Within RPBE//r2SCAN+rVV10, the reaction O-H* + ZrCp(NMe2)3 → O-Zr(C5H5)(NMe2)2* + HNMe2 (first ligand exchange) on hydroxylated monoclinic HfO2(001), with 7.6 bridging OH per nm² (1.06 nm² cell) (remark: r2SCAN+rVV10 missed its lab check on barriers; a lower path may exist; crowded by its periodic images) is found to have an energy barrier measured from the adsorbed state of -0.47 eV, an E_TS − E(separated reactants) of 1.67 eV and a backward barrier from the adsorbed products of 0.93 eV.